compound	system	method	remark	quadrupolar coupling C_Q(²H) [MHz]	asymmetry η$_Q$ of the quadrupole coupling tensor
amorphous Ga-Zn-O with Ga:Zn = 2:1	H atom (neighbours Ga at 1.57 Å (which has 3 O), Zn at 2.01 Å (4 O); nearest O at 2.57 and 2.71 Å) at an O vacancy holding one H (charge -1; as H on metal; the missing O was bonded to 2 Ga and 1 Zn; nearest metals Ga at 1.7 Å, Zn at 2.0 Å, Ga at 2.5 Å, Zn at 3.0 Å and Ga at 3.1 Å)	r2SCAN meta-GGA	such values missed their lab check, which had only other elements; a learned potential made the glass; metals trap two of the electrons	0.076	0.22
amorphous In-Ga oxide (In:Ga = 2:1)	H atom (neighbours Ga at 1.83 Å (which has 5 O), In at 1.84 Å (4 O); nearest O at 2.66 and 2.67 Å) at an O vacancy holding one H (charge +1; as H on metal; the missing O was bonded to 2 In and 1 Ga; nearest metals In at 1.9 Å, Ga at 2.0 Å, In at 2.5 Å, In at 3.4 Å and In at 3.4 Å)	r2SCAN meta-GGA	such values missed their lab check, which had only other elements; a learned potential made the glass	0.056	0.20
amorphous InGaZnO_x (In/Ga/Zn molar ratio 2/1/3)	H atom (neighbours Zn at 1.54 Å (which has 3 O), In at 2.20 Å (5 O); nearest O at 2.34 and 2.42 Å) at an O vacancy with one H 3.6 Å away (charge -1; as H on metal; the missing O was bonded to 1 In, 2 Ga and 1 Zn; the metals nearest to the vacant site are Ga at 1.3 Å, In at 1.7 Å, Zn at 2.7 Å, Ga at 3.1 Å and Zn at 3.3 Å)	r2SCAN meta-GGA	such values missed their lab check, which had only other elements; a learned potential made the glass; metals trap two of the electrons, and in HSE06 such forms are almost never as stable as charge +1	0.068	0.23
amorphous In-Zn oxide (In:Zn = 1:1)	H atom (neighbours In at 1.95 Å (which has 5 O), In at 1.95 Å (5 O); nearest O at 2.66 and 2.67 Å) at an O vacancy holding two H (charge 0; as two H on metals; the missing O was bonded to 3 In; nearest metals In at 1.9 Å, In at 2.3 Å, In at 2.4 Å, Zn at 3.2 Å and Zn at 3.3 Å)	HSE06 on r2SCAN geometries	such values missed their lab check, which had only other elements; a learned potential made the glass; includes a lasting rearrangement of the glass	0.061	0.05
amorphous In-Ga oxide (In:Ga = 1:2)	H atom (neighbours Ga at 1.55 Å (which has 3 O); nearest O at 2.43 and 2.52 Å) at an O vacancy holding one H (charge -1; as H on metal; the missing O was bonded to 2 In and 1 Ga; nearest metals In at 1.9 Å, In at 1.9 Å, Ga at 1.9 Å, In at 3.3 Å and Ga at 3.5 Å)	LAK on r2SCAN geometries	such values missed their lab check, which had only other elements; a learned potential made the glass; metals trap two of the electrons, and in HSE06 such forms are almost never as stable as charge +1	0.080	0.04
amorphous InGaZnO_x (In/Ga/Zn molar ratio 5/1/6)	H atom (neighbours Zn at 1.64 Å (which has 3 O), In at 2.24 Å (5 O); nearest O at 2.61 and 2.70 Å) at an O vacancy with one H 2.7 Å away (charge -1; as H on metal; the missing O was bonded to 1 In, 1 Ga and 1 Zn; the metals nearest to the vacant site are Ga at 1.6 Å, Zn at 1.7 Å, In at 2.3 Å, Zn at 3.2 Å and Zn at 3.7 Å)	r2SCAN meta-GGA	such values missed their lab check, which had only other elements; a learned potential made the glass; it may ionize in a larger cell; metals trap two of the electrons, and in HSE06 such forms are almost never as stable as charge +1	0.043	0.41
amorphous InGaZnO$_4$ with a low mass density of 4.75 g cm⁻³	H atom (of a hydroxyl; nearest O at 0.972 and 2.32 Å; its O has Ga at 2.05 Å (which has 5 O), Zn at 2.15 Å (4 O), In at 2.33 Å (5 O)) at interstitial H (charge +1; as a hydroxyl; nearest metals Ga at 2.4 Å, Zn at 2.6 Å, In at 2.7 Å, Ga at 3.2 Å and Zn at 3.3 Å)	HSE06 on r2SCAN geometries	such values missed their lab check, which had only other elements; a learned potential made the glass; includes a lasting rearrangement of the glass	0.284	0.03
amorphous In-Ga-O with In:Ga = 3:1	H atom (neighbours Ga at 1.69 Å (which has 4 O), In at 2.01 Å (5 O); nearest O at 2.37 and 2.47 Å) at interstitial H (charge -1; as H on metal; nearest metals Ga at 1.7 Å, In at 2.0 Å, Ga at 2.6 Å, In at 3.6 Å and Ga at 3.7 Å)	HSE06 on r2SCAN geometries	such values missed their lab check, which had only other elements; a learned potential made the glass; usually not the lowest form at this charge	0.050	0.40
amorphous In-Zn-O with In:Zn = 1:2	H atom (neighbours In at 1.80 Å (which has 4 O); nearest O at 2.71 and 2.73 Å) at an O vacancy holding two H (charge 0; as two H on metals; the missing O was bonded to 1 In and 3 Zn; nearest metals Zn at 1.9 Å, Zn at 2.0 Å, In at 2.1 Å, Zn at 2.7 Å and Zn at 2.9 Å)	LAK on r2SCAN geometries	such values missed their lab check, which had only other elements; a learned potential made the glass	0.053	0.04
amorphous In-Zn oxide (In:Zn = 1:5)	H atom (neighbours Zn at 1.77 Å (which has 3 O), Zn at 1.79 Å (3 O), Zn at 1.89 Å (3 O); nearest O at 2.66 and 2.83 Å) at an O vacancy holding one H (charge +1; as H on metal; the missing O was bonded to 4 Zn; nearest metals Zn at 1.9 Å, Zn at 1.9 Å, Zn at 2.1 Å, Zn at 2.6 Å and Zn at 3.2 Å)	HSE06 on r2SCAN geometries	such values missed their lab check, which had only other elements; a learned potential made the glass; the sign means little, as η is near 1	-0.035	0.95
amorphous In-Ga-Zn oxide (In:Ga:Zn = 1:4:1)	H atom (of a hydroxyl; nearest O at 0.974 and 1.91 Å; its O has Ga at 1.88 Å (which has 4 O), In at 2.10 Å (6 O)) at interstitial H (charge -1; as a hydroxyl; nearest metals Ga at 2.5 Å, Ga at 2.6 Å, In at 2.8 Å, Ga at 2.8 Å and Ga at 3.6 Å)	r2SCAN meta-GGA	such values missed their lab check, which had only other elements; a learned potential made the glass; metals trap two of the electrons, and in HSE06 such forms are almost never as stable as charge +1	0.261	0.09
amorphous InGaZnO_x (In/Ga/Zn molar ratio 4/1/1)	H atom (neighbours Zn at 1.73 Å (which has 4 O), Ga at 1.74 Å (4 O); nearest O at 2.52 and 2.57 Å) at an O vacancy with one H 3.6 Å away (charge -1; as H on metal; the missing O was bonded to 2 In, 1 Ga and 1 Zn; the metals nearest to the vacant site are Zn at 1.8 Å, In at 1.8 Å, Zn at 2.5 Å, In at 2.7 Å and In at 3.5 Å)	r2SCAN meta-GGA	such values missed their lab check, which had only other elements; a learned potential made the glass; it may ionize in a larger cell; metals trap two of the electrons, and in HSE06 such forms are almost never as stable as charge +1	0.051	0.32
amorphous In-Zn oxide (In:Zn = 5:1)	H atom (neighbours In at 1.85 Å (which has 5 O), In at 1.88 Å (5 O); nearest O at 2.62 and 2.67 Å) at interstitial H (charge -1; as H on metal; nearest metals In at 1.9 Å, In at 1.9 Å, In at 3.1 Å, In at 3.3 Å and Zn at 3.4 Å)	LAK on r2SCAN geometries	such values missed their lab check, which had only other elements; a learned potential made the glass; usually not the lowest form at this charge	0.069	0.20
amorphous Ga-Zn-O with Ga:Zn = 5:1	H atom (neighbours Zn at 1.64 Å (which has 3 O), Ga at 1.76 Å (4 O); nearest O at 2.29 and 2.39 Å) at an O vacancy with one H 2.2 Å away (charge -1; as H on metal; the missing O was bonded to 2 Ga and 1 Zn; the metals nearest to the vacant site are Ga at 1.4 Å, Ga at 1.6 Å, Zn at 2.4 Å, Ga at 2.7 Å and Zn at 3.1 Å)	HSE06 on r2SCAN geometries	such values missed their lab check, which had only other elements; a learned potential made the glass; metals trap two of the electrons	0.087	0.13
amorphous Ga-Zn-O with Ga:Zn = 1:2	H atom (of a hydroxyl; nearest O at 0.970 and 2.21 Å; its O has Ga at 1.96 Å (which has 6 O), Zn at 2.07 Å (4 O)) at interstitial H (charge -1; as a hydroxyl; nearest metals Ga at 2.4 Å, Ga at 2.6 Å, Zn at 2.6 Å, Zn at 2.8 Å and Zn at 3.0 Å)	HSE06 on r2SCAN geometries	such values missed their lab check, which had only other elements; a learned potential made the glass; metals trap two of the electrons, and in HSE06 such forms are almost never as stable as charge +1	0.287	0.03
Ga$_2$O$_3$ (amorphous)	H atom (neighbours Ga at 1.58 Å (which has 2 O), Ga at 1.90 Å (4 O); nearest O at 2.23 and 2.49 Å) at an O vacancy with one H 2.3 Å away (charge -1; as H on metal; the missing O was bonded to 3 Ga; the metals nearest to the vacant site are Ga at 1.0 Å, Ga at 1.7 Å, Ga at 3.0 Å, Ga at 3.5 Å and Ga at 3.6 Å)	HSE06 on r2SCAN geometries	such values missed their lab check, which had only other elements; a learned potential made the glass; metals trap two of the electrons; includes a lasting rearrangement of the glass	0.093	0.13
amorphous In-Ga oxide (In:Ga = 1:1)	H atom (of a hydroxyl; nearest O at 1.002 and 1.54 Å; its O has Ga at 1.94 Å (which has 6 O), In at 2.09 Å (4 O)) at interstitial H (charge -1; as a hydroxyl; nearest metals Ga at 2.3 Å, In at 2.6 Å, In at 2.7 Å, Ga at 2.7 Å and Ga at 2.7 Å)	r2SCAN meta-GGA	such values missed their lab check, which had only other elements; a learned potential made the glass; metals trap two of the electrons, and in HSE06 such forms are almost never as stable as charge +1; includes a lasting rearrangement of the glass	0.182	0.16
amorphous InGaZnO_x (In/Ga/Zn molar ratio 3/2/1)	H atom (of a hydroxyl; nearest O at 0.990 and 1.90 Å; its O has Ga at 1.95 Å (which has 4 O), In at 2.20 Å (5 O), In at 2.35 Å (6 O)) at interstitial H (charge +1; as a hydroxyl; nearest metals Ga at 2.4 Å, In at 2.5 Å, In at 2.8 Å, In at 2.9 Å and In at 3.0 Å)	r2SCAN meta-GGA	such values missed their lab check, which had only other elements; a learned potential made the glass	0.224	0.07
amorphous InGaZnO_x (In/Ga/Zn molar ratio 1/2/1)	H atom (neighbours Zn at 1.80 Å (which has 3 O), In at 1.80 Å (4 O); nearest O at 2.58 and 2.69 Å; H at 2.05 Å) at an O vacancy holding two H (charge 0; as two H on metals; the missing O was bonded to 1 In, 1 Ga and 1 Zn; nearest metals Zn at 1.8 Å, Ga at 2.1 Å, In at 2.6 Å, Ga at 3.1 Å and Ga at 3.2 Å)	LAK on r2SCAN geometries	such values missed their lab check, which had only other elements; a learned potential made the glass	0.072	0.18
amorphous InGaZnO_x (In/Ga/Zn molar ratio 2/3/1)	H atom (of a hydroxyl; nearest O at 1.032 and 1.50 Å; its O has Ga at 1.87 Å (which has 4 O), In at 2.26 Å (5 O), In at 2.45 Å (5 O)) at interstitial H (charge -1; as a hydroxyl; nearest metals Ga at 2.3 Å, Ga at 2.4 Å, In at 2.7 Å, In at 2.8 Å and In at 3.0 Å)	LAK on r2SCAN geometries	such values missed their lab check, which had only other elements; a learned potential made the glass; metals trap two of the electrons, and in HSE06 such forms are almost never as stable as charge +1; includes a lasting rearrangement of the glass	0.124	0.08
amorphous In-Ga oxide (In:Ga = 1:5)	H atom (neighbours Ga at 1.61 Å (which has 3 O), In at 1.97 Å (5 O); nearest O at 2.54 and 2.55 Å) at an O vacancy holding one H (charge +1; as H on metal; the missing O was bonded to 1 In and 2 Ga; nearest metals Ga at 1.7 Å, In at 2.1 Å, Ga at 2.3 Å, Ga at 3.2 Å and Ga at 3.4 Å)	LAK on r2SCAN geometries	such values missed their lab check, which had only other elements; a learned potential made the glass	0.085	0.11
amorphous In2O3	H atom (neighbours In at 2.04 Å (which has 5 O), In at 2.08 Å (4 O), In at 2.44 Å (5 O); nearest O at 2.65 and 2.69 Å) at an O vacancy holding one H (charge +1; as H on metal; the missing O was bonded to 4 In; nearest metals In at 2.2 Å, In at 2.3 Å, In at 2.3 Å, In at 2.6 Å and In at 3.9 Å)	HSE06 on r2SCAN geometries	such values missed their lab check, which had only other elements; a learned potential made the glass	-0.025	0.49
amorphous InGaZnO_x (In/Ga/Zn molar ratio 2/1/1)	H atom (neighbours In at 1.77 Å (which has 4 O), In at 2.30 Å (4 O); nearest O at 2.49 and 2.51 Å) at an O vacancy with one H 2.6 Å away (charge -1; as H on metal; the missing O was bonded to 2 In and 2 Zn; the metals nearest to the vacant site are Zn at 1.6 Å, In at 1.9 Å, In at 2.1 Å, Zn at 2.5 Å and Zn at 3.5 Å)	HSE06 on r2SCAN geometries	such values missed their lab check, which had only other elements; a learned potential made the glass; metals trap two of the electrons, and in HSE06 such forms are almost never as stable as charge +1	0.064	0.06
amorphous In-Zn-O with In:Zn = 2:1	H atom (of a hydroxyl; nearest O at 0.983 and 1.97 Å; its O has In at 2.25 Å (which has 6 O), In at 2.29 Å (6 O), In at 2.30 Å (6 O)) at interstitial H (charge +1; as a hydroxyl; nearest metals Zn at 2.4 Å, In at 2.5 Å, In at 2.6 Å, In at 2.7 Å and Zn at 2.8 Å)	LAK on r2SCAN geometries	such values missed their lab check, which had only other elements; a learned potential made the glass	0.241	0.09
amorphous In-Zn-O with In:Zn = 1:3	H atom (neighbours Zn at 1.59 Å (which has 2 O), Zn at 1.89 Å (4 O); nearest O at 2.38 and 2.69 Å) at an O vacancy holding two H (charge 0; as two H on metals; the missing O was bonded to 4 Zn; nearest metals Zn at 1.7 Å, Zn at 2.0 Å, Zn at 2.5 Å, Zn at 3.1 Å and Zn at 3.4 Å)	r2SCAN meta-GGA	such values missed their lab check, which had only other elements; a learned potential made the glass; includes a lasting rearrangement of the glass	0.068	0.20
amorphous In-Ga-Zn oxide (In:Ga:Zn = 3:1:1)	H atom (of a hydroxyl; nearest O at 0.984 and 1.82 Å; its O has Zn at 1.96 Å (which has 4 O), Zn at 2.06 Å (4 O), In at 2.22 Å (6 O)) at interstitial H (charge +1; as a hydroxyl; nearest metals Zn at 2.4 Å, Zn at 2.4 Å, In at 2.7 Å, In at 2.9 Å and Ga at 3.0 Å)	LAK on r2SCAN geometries	such values missed their lab check, which had only other elements; a learned potential made the glass	0.234	0.06
amorphous Ga-Zn-O with Ga:Zn = 1:1	H atom (neighbours Ga at 1.66 Å (which has 3 O), Zn at 1.73 Å (3 O); nearest O at 2.83 and 2.86 Å) at an O vacancy holding two H (charge +2; as one H on metal and a hydroxyl; the missing O was bonded to 2 Ga and 1 Zn; nearest metals Zn at 1.7 Å, Ga at 1.8 Å, Ga at 3.0 Å, Ga at 3.1 Å and Ga at 3.6 Å)	HSE06 on r2SCAN geometries	such values missed their lab check, which had only other elements; a learned potential made the glass; includes a lasting rearrangement of the glass	0.068	0.43
amorphous Ga-Zn-O with Ga:Zn = 1:5	H atom (neighbours Zn at 1.67 Å (which has 3 O), Zn at 1.74 Å (4 O), Zn at 2.22 Å (4 O); nearest O at 2.41 and 2.65 Å) at interstitial H (charge -1; as H on metal; nearest metals Zn at 1.7 Å, Zn at 1.7 Å, Zn at 2.2 Å, Zn at 2.8 Å and Zn at 3.4 Å)	r2SCAN meta-GGA	such values missed their lab check, which had only other elements; a learned potential made the glass; usually not the lowest form at this charge	0.052	0.26